Computed values

tetragonal Sr₄Ir (I4₁/amd) was studied in r²SCAN, where its mean net atomic charge of Sr from Bader analysis equals 0.76 e and its mean net atomic charge of Ir from Bader analysis equals -3.01 e.
triclinic Cu₄Au₃Zn₂ (P1̄) was studied in r²SCAN, where its ΔEf equals -0.11 eV per atom.